First-principles data

CoNi5 (Cmmm), on the lattice of CoCu5; DFT-r2SCAN; net moment 1.0 μB per atom
NiCu6Zn (P4/mmm); DFT-PBEsol; bulk modulus 168 GPa
tetragonal Ge2Si (#119); PET-OMAD-S (machine-learned potential); volume 22 Å³ per atom
monoclinic KRb3Tl2I6 (#5); DFT-PBEsol; shear modulus (Hill average) 5.79 GPa; Young's modulus (Hill average) 15.15 GPa; highest zone-centre vibration of the computed cell 105.7 cm⁻¹; energy of mixing from K2TlI3 and Rb2TlI3 in the Immm structure 0.684 meV/atom; Poisson's ratio (Hill average) 0.309; longitudinal speed of sound in a polycrystal 2.153 km/s
orthorhombic Sr2Ru4Si3Ge (#38); DFT-r2SCAN; density of states within about 0.4 eV of the Fermi level 0.386 states/eV per atom; highest zone-centre vibration of the computed cell 419.1 cm⁻¹; energy of mixing from SrRu2Ge2 and SrRu2Si2 in the I4/mmm structure -3.695 meV/atom
monoclinic Al3GaO6 (#8); DFT-r2SCAN; bulk modulus 201 GPa
SrBi2O6 (P-31m), +3% biaxial strain in the (10-10) plane; DFT-PBEsol (remark: without LO-TO splitting); top optical phonon 546 cm⁻¹
SrHg2Al2 (I4/mmm); MACE-MPA-0 (machine-learned potential); volume 24 Å³ per atom
tetragonal Ti2ZrNi4Sb4 (#121), [100], [001] shear strain component = +3%; DFT-r2SCAN (remark: without LO-TO splitting); top optical phonon 274 cm⁻¹
Na2InGaH4 (Amm2), +2.4% uniaxial strain along [001]; DFT-r2SCAN (remark: doubtful: two programs disagree under PBEsol); mean electronic relative permittivity 6.227; long-wavelength refractive index (mean over directions) 2.495
Be3N2 (P63/mmc), +2.4% biaxial strain in the (0001) plane; DFT-HSE06 (remark: without LO-TO splitting); top optical phonon 1152 cm⁻¹
hexagonal ZrNi6Si4 (#187); PET-OMat-S (machine-learned potential); energy of formation -0.7 eV per atom
tetragonal Ti3VC2N2 (#99); DFT-r2SCAN; energy of formation -1.4 eV per atom
tetragonal YNb2Ru3 (#123); PET-OMat-S (machine-learned potential); bulk modulus 148 GPa
trigonal HgSbAs (#156); DFT-PBEsol; volume 25 Å³ per atom
GaAlPAs (R3m), -3% uniaxial strain along [0001], other dimensions held; DFT-PBEsol; lowest optical phonon at the zone centre (negative if imaginary) 66.02 cm⁻¹
CuNiSi4 (R-3m); HISS (remark: without LO-TO splitting); top optical phonon 367 cm⁻¹
trigonal LiCdBiF6 (#143); DFT-r2SCAN; theoretical smallest direct gap 5.537 eV
LaSF (P4/nmm); DFT-PBEsol; elastic constant C33 143.9 GPa; elastic constant C44 49.25 GPa; Poisson's ratio (Hill average) 0.297; longitudinal speed of sound in a polycrystal 5.385 km/s; transverse speed of sound in a polycrystal 2.895 km/s; elastic Debye temperature 364.5 K
Nb2C (P-3m1); DFT-HSE06 (remark: doubtful: it includes the strain energy of another functional's geometry); energy of formation -0.7 eV per atom [measured: Nb2C (phase not stated): formation enthalpy -45.4 kcal/mol (298 K)]
B2 PtAl (#221); DFT-r2SCAN; lowest optical phonon at the zone centre (negative if imaginary) 221.6 cm⁻¹
Mo3Ni (Pm-3n), on the lattice of Ta3Ni; DFT-HSE06 (remark: doubtful: the cells may be in different spin or electronic states, so their differences needn't come from the stated change; without LO-TO splitting); top optical phonon 148 cm⁻¹
monoclinic Ru2TiMoSi4 (#6); DFT-PBEsol; energy of formation -0.5 eV per atom
tetragonal AgCd2GaTe4 (#121); DFT-PBEsol; lowest optical phonon at the zone centre (negative if imaginary) 32.35 cm⁻¹; mean lattice thermal conductivity at 300 K 3.075 W/(m K); lattice thermal conductivity across the c axis at 300 K 3.083 W/(m K); lattice thermal conductivity along the c axis at 300 K 3.058 W/(m K); mean lattice thermal conductivity at 300 K with a single isotope of each element 3.105 W/(m K)